ZrOSe in P213, no. 198, free carriers (electrons)
functional: r2SCAN with spin–orbit coupling
S (600 K, doping 1e+18 cm⁻³): -731 uV/K
S (600 K, doping 1e+19 cm⁻³): -533 uV/K
S (600 K, doping 1e+20 cm⁻³): -336 uV/K
S (600 K, doping 1e+21 cm⁻³): -151 uV/K